reaction Ru(C2H5)Cp(CO)2* → RuCp(CO)2* + C2H5* on Ru(0001) precovered with 1.9 (Cp) per nm², 1.59 nm² cell; harmonic transition-state theory on RPBE//rev-vdW-DF2 (remark: may be too fast, as any rise to the separated fragments isn't counted); log10(reaction probability per collision from the gas) at 300 °C, site blocking by the layer ignored: -16.7
MoOCl4(a) → MoCl4(a) + O(a) on the Mo(110) surface with a preadsorbed chlorine density of 5.3 atoms/nm², 1.12 nm² cell; harmonic transition-state theory on r2SCAN+rVV10//rev-vdW-DF2 (remark: the same calculation in rev-vdW-DF2 missed its lab check on clean surfaces' barriers; the saddle has no imaginary mode on a rigid slab; the layer rearranges into a higher form than its reference, and a lower one may exist; the barrier may be too low, as DFT didn't follow the whole path); log10(reaction probability per collision from the gas) at 300 °C, site blocking by the layer ignored: 0.0
HCOOH* dissociation into HCO* and OH* on Rh(111) with 3.0 preadsorbed CH2CHCH2 per nm², 1.01 nm² cell; harmonic transition-state theory on rev-vdW-DF2 (remark: this method missed its lab check on clean surfaces' barriers; any barrier to entering the layer is left out); log10(reaction probability per collision from the gas) at 300 °C, site blocking by the layer ignored: -1.9
reaction H2* → 2 H* on Si-terminated tetragonal MoSi2(112) precovered with 16.9 F per nm², 1.24 nm² cell; harmonic transition-state theory on RPBE//rev-vdW-DF2 (remark: the barrier may be too high, as the path starts above the reactants' lowest state; the surface itself rearranges; the layer rearranges into a higher form than its reference, and a lower one may exist; may include a further rebuilding of the surface; the saddle is mainly another motion than the bond's breaking); log10(reaction probability per collision from the gas) at 300 °C, site blocking by the layer ignored: -15.0
the reaction Ni(tmeda)Cl2* → Ni(CH3N(CH3)CH2CHN(CH3)CH3)Cl2* + H* on Al/Ni-terminated NiAl(110) precovered with 12.2 Al per nm², 1.64 nm² cell, tmeda: tetramethylethylenediamine; harmonic transition-state theory on rev-vdW-DF2 (remark: this method missed its lab check on clean surfaces' barriers; the surface itself rearranges; only an estimate, as no saddle converged; may be too fast, as any rise to the separated fragments isn't counted); log10 of the reactive sticking probability at 300 °C: 0.0
reaction Ir(EtCp)(cod)* → Ir(cod)* + (EtCp)* on Ir(111) precovered with 1.2 (EtCp) per nm², 1.61 nm² cell, cod: 1,5-cyclooctadiene; harmonic transition-state theory on rev-vdW-DF2 (remark: this method missed its lab check on clean surfaces' barriers; the barrier may be too high, as the path starts above the reactants' lowest state; any barrier to entering the layer is left out; the saddle is mainly another motion than the bond's breaking; may be too fast, as any rise to the separated fragments isn't counted); log10(reaction probability per collision from the gas) at 300 °C, site blocking by the layer ignored: -4.8
reaction TiCpCl3* → TiCpCl2* + Cl* on Si-terminated C49-TiSi2(021) (axes a < c < b); harmonic transition-state theory on RPBE//rev-vdW-DF2 (remark: DFT didn't follow the whole path); log10 of the reactive sticking probability at 300 °C: -14.6